Simulation summary

Formula  Symmetry  System  Theory  Remark  Result  experimental value
Sc2RuPt  P4/mmm  +3% (100) biaxial strain  HSE  -  lowest optical-branch frequency at the BZ center (negative for an imaginary mode) 118.5 1/cm  -
LiMoOsAl  F-43m  -  DFT-LDA  -  lowest optical-branch frequency at the BZ center (negative for an imaginary mode) 197.8 1/cm  -
Rb4IrO4  C2/m  -  r²SCAN  -  calculated band-gap energy 0.95 eV  -
BaPb2SnTe4  P4/mmm  -  r²SCAN  -  formation enthalpy -0.80 eV/atom  -
rock-salt lead monoselenide  -  sheared by +2.25% between the [110] and [001] axes  rVV10  without LO-TO splitting  highest phonon wavenumber at q = 0 (without LO–TO splitting) 47 1/cm  unstrained PbSe (NaCl type, Fm-3m): zone-centre TO phonon 44 cm⁻¹ (77 K)
HfTaNiSi3  Amm2  -  MACE-MPA-0 (machine-learned potential)  -  formation enthalpy -0.45 eV/atom  -
LuTaGe4  Amm2  -  rev-vdW-DF2  -  D(E) averaged from about 0.2 eV below to about 0.2 eV above EF 0.289 states/eV per atom  -
Y3InAg2  P-3m1  -  r²SCAN  doubtful: it includes the strain energy of another functional's geometry  formation enthalpy -0.45 eV/atom  -